Calculated properties

Within GGA-PBEsol, Zr$_2$NbO$_6$ in No. 164 is found to have a formation enthalpy of -3.13 eV atom⁻¹.
Within HSE, a freestanding sheet of CrVCl$_6$ is found to have a maximum atom-resolved spin moment of 2.763 μB.